First-principles data

* HeCs2SiF6 (space group P-3m1, trigonal): r2SCAN0 cell volume per atom 21.7 Å^3/atom
* MoBeCa2N4 (space group I-4, tetragonal): r2SCAN+rVV10 cell volume per atom 12.8 Å^3/atom
* TlFeAs (space group P4/mmm, tetragonal): PBE cell volume per atom 21.9 Å^3/atom
* FeMn4Sb5 (space group Cmcm, orthorhombic): PBE cell volume per atom 19.4 Å^3/atom
* IrSr2H5 (space group P4/nmm, tetragonal): r2SCAN cell volume per atom 13.9 Å^3/atom
* NbSr2N3 (space group C2/c, monoclinic): r2SCAN cell volume per atom 17.7 Å^3/atom
* 2H-LiTaSe2 (space group P63/mmc): r2SCAN cell volume per atom 18.0 Å^3/atom
* BOBr (space group I4/m, tetragonal): r2SCAN cell volume per atom 21.7 Å^3/atom